Simulation summary

Q: What does r²SCAN give for HfTi$_3$Cu$_2$ intermetallic (space group P4mm, no. 99)?
A: The enthalpy of formation is -0.11 eV atom⁻¹.